Calculated properties

Within r²SCAN, monoclinic Pb2HgS2Cl2 (C2/m, No. 12) is found to have a cell volume per atom of 29.7 Å³/atom. TlAgMnSnI6 (R3) was studied in PBEsol+SOC, where its maximum spin magnetic moment on a single atom equals 4.319 μB and its maximum on-site orbital magnetic moment (absolute value) equals 0.029 μB.